Simulation summary

Compound & Space group & Case & Theory & Remark & Result \\
\hline
chalcopyrite MgGeSb$_2$ & - & holes & r2SCAN + spin-orbit coupling & The undoped crystal's own electrons and holes change the coefficient by 10 μV/K or more up to 10¹⁸ per cm³ at 600 K and up to 10¹⁹ at 900 K, and the second set's often at heavier doping and lower temperature too. Those values hang on the gap, and on giving electrons and holes the same relaxation time. r2SCAN usually makes a gap too narrow. HSE06 gives these bands a gap of 0.87 eV & Seebeck coefficient at 600 K (doping 1e+18 per cm³) 474 μV/K; Seebeck coefficient at 600 K (doping 1e+19 per cm³) 298 μV/K; Seebeck coefficient at 600 K (doping 1e+20 per cm³) 152 μV/K; Seebeck coefficient at 600 K (doping 1e+21 per cm³) 55 μV/K \\
BaMnP$_2$O$_7$ & No. 14 & - & r2SCAN+U & - & highest phonon frequency 1187 cm-1; highest longitudinal phonon frequency at gamma 1187 cm-1; mean phonon frequency 462 cm-1; Debye temperature of the mean phonon frequency 885 K; widest phonon gap 170 cm-1; zero point energy 85.8 meV/atom \\
HfCuSiAs & P4/nmm & - & r²SCAN & - & phonon energy below which half of the resistivity at 77 K lies 15 meV \\
BaS$_3$ & No. 18 & - & r2SCAN+rVV10 & - & mean on site force constant (Ba) 60 N/m; mean on site force constant (S) 124 N/m \\